Calculated properties

hexagonal BaSb in #187 | r2SCAN | elastic stiffness constant C33 51.64 GPa | elastic stiffness constant C44 16.52 GPa | Poisson's ratio (Hill) 0.273 | longitudinal sound velocity v_l (polycrystalline) 3.180 km/s | polycrystalline transverse sound velocity 1.777 km/s | elastic Debye temperature θ_D 167.2 K
PbWF6 in R-3 | vdW-DF | elastic stiffness constant C33 37.87 GPa | elastic stiffness constant C44 12.52 GPa | Poisson's ratio (Hill) 0.389 | longitudinal sound velocity v_l (polycrystalline) 2.485 km/s | polycrystalline transverse sound velocity 1.058 km/s | elastic Debye temperature θ_D 137.9 K
tetragonal Ru2AgGa4 in #139 | HSE06 | elastic stiffness constant C33 261.3 GPa | elastic stiffness constant C44 78.85 GPa | Poisson's ratio (Hill) 0.345
hexagonal Ta2GeC in #194 | HSE06 | elastic stiffness constant C33 334.2 GPa | elastic stiffness constant C44 199.8 GPa | Poisson's ratio (Hill) 0.275 | longitudinal sound velocity v_l (polycrystalline) 5.428 km/s | polycrystalline transverse sound velocity 3.022 km/s | elastic Debye temperature θ_D 415.1 K
tetragonal YCuS2 in #113 | HSE06 | elastic stiffness constant C33 109.7 GPa | elastic stiffness constant C44 31.91 GPa | Poisson's ratio (Hill) 0.346 | longitudinal sound velocity v_l (polycrystalline) 5.164 km/s | polycrystalline transverse sound velocity 2.509 km/s | elastic Debye temperature θ_D 306.1 K
rhombohedral Pd3TeS4Se in #146 | rVV10 | elastic stiffness constant C33 59.88 GPa | elastic stiffness constant C44 19.78 GPa | largest normal-mode wavenumber at the simulation cell's Brillouin-zone center 270.6 cm^-1 | Poisson's ratio (Hill) 0.311
tetragonal YGaGe2 in #123 | HSE06 | elastic stiffness constant C33 121.3 GPa | elastic stiffness constant C44 41.55 GPa | Poisson's ratio (Hill) 0.298 | longitudinal sound velocity v_l (polycrystalline) 4.391 km/s | polycrystalline transverse sound velocity 2.355 km/s | elastic Debye temperature θ_D 290.1 K
tetragonal Tl2PtBr5F in #107 | PBEsol | elastic stiffness constant C33 22.92 GPa | elastic stiffness constant C44 10.76 GPa | Poisson's ratio (Hill) 0.303 | longitudinal sound velocity v_l (polycrystalline) 2.068 km/s | polycrystalline transverse sound velocity 1.099 km/s | elastic Debye temperature θ_D 120.7 K